formula & system & method & remark & activation barrier from reactants adsorbed at infinite separation [eV] \\
\hline
reaction Ru(dmpd)* + O* → Ru* + CH3C(CH2)CHC(CH3)CH2O* on Ru(0001) & dmpd: 2,4-dimethylpentadienyl & r2SCAN+rVV10//rev-vdW-DF2 & the same calculation in rev-vdW-DF2 missed its lab check; the saddle is only one stage's, and another may be higher; DFT didn't follow the whole path; the saddle is mainly another motion than the bond's breaking & 2.49 \\